| formula | space group | system | method | remark | result |
|---|---|---|---|---|---|
| Ru-substituting Ti at the [001] symmetric tilt Σ5 (210) grain boundary in CsCl-type RuAl | - | substituting on the most compressed Ru site, one solute atom per 1.19 nm² | r2SCAN | not checked against measurements | segregation energy from a substitutional site in bulk RuAl (negative if bound) 0.15 eV |
| amorphous oxide with a metal composition of In:Ga:Zn = 2:1:3 | - | metal with a share of the trapped electrons at an O vacancy (charge 0) | HSE06 on r2SCAN geometries | such values missed their lab check; a learned potential made the glass; some sites may ionize in a larger cell | size of the quadrupole coupling C_Q of ⁷¹Ga (mean over 7 sites where that is Ga) 18.4 MHz; size of the quadrupole coupling C_Q of ⁷¹Ga (lowest of 7 sites where that is Ga) 12.6 MHz; size of the quadrupole coupling C_Q of ⁷¹Ga (highest of 7 sites where that is Ga) 26.0 MHz; scatter (1σ) of the size of the quadrupole coupling C_Q of ⁷¹Ga (over 7 sites where that is Ga) 5.0 MHz |
| Ta_6 cluster on 1L-MoSe$_{2}$ | - | lowest heaped or upright form | r2SCAN+rVV10 | - | shortest Ta-Ta distance within the cluster 2.60 Å; shortest distance to a surface Se atom 2.54 Å; net Bader charge on the cluster 1.97 e; net Hirshfeld spin moment on the cluster 1.5 μB; adhesion energy against the free cluster frozen in this shape (positive if bound) 6.37 eV |
| Si | Fd-3m | Co on Si's site at the Lomer edge dislocation, Burgers vector 1/2⟨110⟩, line along ⟨110⟩, glide plane (001), core structure: 5/7 ring, one defect per 15.4 Å of line | HSE06 on r2SCAN geometries | not checked against measurements; the crystal between the cell's cores is strongly sheared | most stable charge state (at the core, Fermi level at mid-gap) 0.00 e; most stable charge state (in the bulk, Fermi level at mid-gap) -1 e; transition level above the bulk valence band (0/-1, at the core) 0.59 eV; transition level above the bulk valence band (+1/0, in the bulk) 0.19 eV; transition level above the bulk valence band (0/-1, in the bulk) 0.50 eV; transition level above the bulk valence band (-1/-2, in the bulk) 0.93 eV |
| Ge(111) with every top Ge atom bearing a single H | - | etch step Br2(g) → Br (on a further Ge and a further Ge) + Br (on a further H), with the surface's Ge-Ge and Ge-H parted, which frees HBr (the first reaction of Br2 near the Ge-Ge back bond of (*Ge)GeBr3; once the site has reacted with 2 HBr), 1.25 nm² cell | transition-state theory on RPBE//r2SCAN+rVV10 | r2SCAN+rVV10 missed its lab check on barriers; a lower path may exist; another bond may react more easily; the saddle may be that of another motion | log10 of the rate of crossing the barrier in s⁻¹ (from the gas at 1 Torr, per free site, 25 °C) -20.6; log10 of the rate of crossing the barrier in s⁻¹ (from the gas at 1 Torr, per free site, 250 °C) -11.1; log10 of the rate of crossing the barrier in s⁻¹ (from the gas at 1 Torr, per free site, 600 °C) -6.0 |
| solid Os2(C5H4Me)2(CO)4 | - | molecular crystal, space group P21/c, 2 formula units per primitive cell, hypothetical packing copied from the Ru analogue | r2SCAN-D4//rev-vdW-DF2 | the same calculation in rev-vdW-DF2 missed its lab check on differences between like compounds; melting and decomposition are ignored; this method overstates metal-organics' vapor pressures, on average over tenfold | log10 of the vapor pressure in Pa (25 °C) -5.9; log10 of the vapor pressure in Pa (175 °C) 1.6; log10 of the vapor pressure in Pa (225 °C) 3.1; log10 of the vapor pressure in Pa (275 °C) 4.4; sublimation temperature at a vapor pressure of 1 Torr 463 K |
| the gas-phase ligand exchange SnHCl + SiH4 → SnH2 + SiH3Cl | - | - | ωB97X-D3(BJ) | - | activation entropy at 298 K and 1 bar (from separated reactants, singlet path) -141.2 J/(mol K); zero-point contribution to the activation enthalpy (from separated reactants, singlet path) 6.9 kJ/mol |
| pristine m-ZrO$_{2}$(001) | - | ordered monolayer of the sulfonic acid C8H18O3S (R-SO3H → RSO3* + H*, R = octyl, H* on a surface anion), 2.48 molecules per nm², 2 per cell | rev-vdW-DF2 | this kind of calculation missed its lab check; such changes were mostly too negative; the surface may rebuild to a lower form; includes a rearrangement of the surface | change in work function on coating (the step in the vacuum level, with no band bending) -1.05 eV |
| F-terminated amorphous SiO$_{2}$ (4.1 F nm⁻²) | - | Cl atom (bonded to Al; one of 3 alike) of intact adsorbed AlCl3, coverage 0.69 per nm² | r2SCAN ΔSCF on r2SCAN+rVV10 geometries | not checked against measurements; one small patch, and a learned potential made the glass; the surface is metastable, as it has a lower form | core-level Cl 2p3/2 binding-energy shift (relative to Cl bonded to Al in gaseous AlCl3) -1.66 eV; initial-state part of the Cl 2p3/2 shift (relative to Cl bonded to Al in gaseous AlCl3) -0.94 eV; final-state (screening) part of the Cl 2p3/2 shift (relative to Cl bonded to Al in gaseous AlCl3) -0.72 eV |
| 4H-SiC | - | F substituting for C complexed with a C vacancy, on the quasi-cubic site of C and the quasi-cubic site of C, net spin 0 μB at charge +1 and 1 μB at charge 0, in a metastable form at charge +1 | DD-r2SCAN | other motions may carry the capture; the carrier moves to other atoms on the way, and a lower barrier may exist; one vibration describes it poorly; such barriers missed their lab check, and real ones can be far lower | Marcus capture barrier (electron capture at charge +1) 0.20 eV |
| an extra Ag atom in amorphous InGaZnO4 | - | Fermi level at mid-gap | HSE06 on r2SCAN geometries | not checked against measurements; a learned potential made the glass | most stable charge state 1 e |
| CHCHCHC adsorbate on Ni$_{2}$Al$_{3}$(10$\bar{1}$1), Al-terminated | - | - | rev-vdW-DF2 | this method missed its lab check | formation energy (against CH4(g) and H2(g)) 3.77 eV |
| hexagonal MoC | P$\bar{6}$m2 | In diffusing interstitially | r2SCAN | - | Bader charge of In (at the transition state) 0.37 e; magnetic moment of In (at the transition state) 0 μB; relaxation volume (at the transition state) 25.8 Å³; shortest In-C distance (at the transition state) 2.01 Å; shortest In-Mo distance (at the transition state) 2.37 Å |
| amorphous oxide with a metal composition of In:Ga:Zn = 1:1:4 | - | Zn atom (neighbours O at 1.94, 1.98 and 2.14 Å; H at 1.62 Å; nearest metal Zn at 2.93 Å; 1.62 Å from the defect) at an O vacancy holding one H (charge -1; as H on metal; the missing O was bonded to 1 Ga and 2 Zn; nearest metals Ga at 1.6 Å, Zn at 1.7 Å, Zn at 2.3 Å, Zn at 3.1 Å and Zn at 3.2 Å) | HSE06 ΔSCF on r2SCAN geometries | not checked against measurements; a learned potential made the glass; metals trap two of the electrons, and in HSE06 such forms are almost never as stable as charge +1; without the cell's charged background, about 0.2 eV higher per unit of positive charge | core-level Zn 2p binding-energy shift (relative to its element's mean in the defect-free film) 0.17 eV |
| reaction MoO2(acac)2* → MoO2(CH3C(O)CC(CH3)O)(acac)* + H* on Mo(110) precovered with 4.6 NH per nm² | - | 1.75 nm² cell, acac: acetylacetonate | harmonic transition-state theory on rev-vdW-DF2 | this method missed its lab check on clean surfaces' barriers; may be too fast, as any rise to the separated fragments isn't counted | log10 of the forward rate constant in s⁻¹ (200 °C) 8.1; log10 of the forward rate constant in s⁻¹ (300 °C) 9.0; log10 of the forward rate constant in s⁻¹ (400 °C) 9.6; log10 of the reaction probability per collision from the gas (300 °C, if the layer doesn't block it) 0.0 |
| wurtzite AlN | - | Fe interstitial, charge +3, 1 unpaired electron, no free-carrier scattering, 1e20 defects/cm³, averaged over directions | HSE06 (partly with r2SCAN force constants) + T-matrix and Boltzmann transport | the same calculation in r2SCAN missed its lab check on dopants that give free carriers; the defect's scattering is probably a little low; leaves out scattering by the defect's spin or reorientation | lattice thermal conductivity at 300 K (with only the defect's force-constant change, as if it had no mass) 191 W/(m K) |